TiNbNi2 (Imma) was studied in rev-vdW-DF2, where its calculated bandgap energy equals 0.00 eV.